First-principles data

PdSbSe4 in C2/m, No. 12 by r2SCAN+rVV10 → theoretical band gap 0.0 eV
KYb(NH2)4 in C2/c by HSE06 → theoretical band gap 4.0 eV
C14H13N3O4S2 in P-1 by HSE06 → theoretical band gap 2.8 eV
Sr3SbAs in P21/c, No. 14 by HSE06 → theoretical band gap 1.1 eV
VMnSi4 (vanadium manganese silicide) in C2/m, No. 12 by r2SCAN → theoretical band gap 0.0 eV
Hg2UCl5 (mercury uranium chloride) in I4/mmm, No. 139 by r2SCAN+rVV10 → theoretical band gap 0.0 eV
NaSr2NpTe4 (sodium strontium neptunium telluride) in P2/m, No. 10 by r2SCAN+rVV10 → theoretical band gap 1.0 eV
CuMnGaSe3 (copper manganese gallium selenide) in Cm, No. 8 by HSE06 → theoretical band gap 1.4 eV
KCuRhF6 (potassium copper rhodium fluoride) in Imma, No. 74 by HSE06 → theoretical band gap 3.5 eV
Tl3Ce2NpSe6 (thallium cerium neptunium selenide) in C2/m, No. 12 by HSE06 → theoretical band gap 2.0 eV
CuFe3(PO4)4 in Pm by r2SCAN+U → theoretical band gap 0.4 eV
SrPd3Ge2 (strontium palladium germanide) in Imma, No. 74 by HSE06 → theoretical band gap 0.0 eV
MgV4Rh5 intermetallic in P4/mmm, No. 123 by r2SCAN → theoretical band gap 0.0 eV
C11H15CuN3O5 in P-1, No. 2 by HSE06 → theoretical band gap 3.4 eV
Bi2Sn2O7 in Cc by HSE06 → theoretical band gap 3.8 eV; vs measured: Bi2Sn2O7 (phase not stated): optical gap = 2.79 eV (powder, direct-transition Tauc plot, UV-vis diffuse reflectance)
BaSrDyNbO6 in P-1, No. 2 by HSE06 (remark: 4f levels left out) → theoretical band gap 4.7 eV
Sn3Ge2Te6 in R-3m, No. 166 by HSE06 → theoretical band gap 0.0 eV
Sc8OSe4S3 in R-3m by HSE06 → theoretical band gap 0.0 eV
Sc2MgCo2 intermetallic in P4/m, No. 83 by r2SCAN → theoretical band gap 0.0 eV
VFe4AlSi2 (vanadium iron aluminum silicide) in R-3m, No. 166 by HSE06 → theoretical band gap 1.4 eV
Cu4NiSe4 (copper nickel selenide) in I-42m, No. 121 by HSE06 → theoretical band gap 0.0 eV
CuBe2GaSe4 (copper beryllium gallium selenide) in I-42m, No. 121 by HSE06 → theoretical band gap 2.8 eV
La3NiRh2InSn2 in Amm2, No. 38 by HSE06 → theoretical band gap 0.0 eV
Mg2Pb in Fm-3m by HSE06 → theoretical band gap 0.2 eV